Computed values

We ran DFT-r2SCAN on ZnGa2GeN4 (Pm) (on the lattice of ZnAl2GeN4) (remark: without LO-TO splitting) and found that its highest optical phonon frequency at Γ is 823 1/cm.
When trigonal Al₃InN₂As₂ (P3m1) (under 10 GPa) is calculated with DFT-PBEsol (remark: without LO-TO splitting), the highest optical phonon frequency at Γ is 727 1/cm.
When LiCuGa2Se4 (I-42m) (on the lattice of LiCuAl2Se4) is calculated with DFT-HSE06 (remark: without LO-TO splitting), the highest optical phonon frequency at Γ is 382 1/cm.
When orthorhombic Si₂N₂O (Cmc2₁) ([001], [100] shear strain component = +3.38%) is calculated with DFT-r2SCAN (remark: without LO-TO splitting), the highest optical phonon frequency at Γ is 1081 1/cm.